{"compound": "(100)-(2×1) Si0.5Ge0.5 with one Cl on each dimer atom", "system": "etch step (*Ge)2(*GeCl)SiCl + Cl(g) → (*Ge)2SiCl2 + *GeCl• (Cl• breaking the Si-Ge dimer bond, from the Si side), at a site where one Si atom starts bonded to Cl at 2.04, Ge at 2.38, Ge at 2.39, Ge at 2.46 Å, 1.22 nm² cell", "method": "r²SCAN+rVV10", "remark": "its electronic state is in doubt; one random arrangement of the alloy", "Si-Cl distance at the transition state (a bond that the reaction forms) [Å]": 2.10, "Si-Ge distance at the transition state (a bond that the reaction breaks) [Å]": 2.66, "lower bound on the transition state's imaginary frequency [cm-1]": 52}
{"compound": "H-Si(111) surface with each top Si atom singly terminated", "system": "etch step (*Si)3Si(OCH3) + HCl(g) → (*Si)2SiCl(OCH3) + *SiH (HCl breaking the Si-Si back bond), 1.15 nm² cell", "method": "r²SCAN+rVV10", "Si-Cl distance at the transition state (a bond that the reaction forms) [Å]": 2.88, "Si-H distance at the transition state (a bond that the reaction forms) [Å]": 1.72, "Cl-H distance at the transition state (a bond that the reaction breaks) [Å]": 1.84, "Si-Si distance at the transition state (a bond that the reaction breaks) [Å]": 2.77, "lower bound on the transition state's imaginary frequency [cm-1]": 525}